DFT results

We ran evGW0@r²SCAN on As2CsMg4P in P4/mmm and found that its theoretical E_g (direct) is 2.187 eV.
We ran DD-RSH-CAM on F2NbS2 in P-1 (at 2 GPa) and found that its theoretical E_g (direct) is 3.495 eV.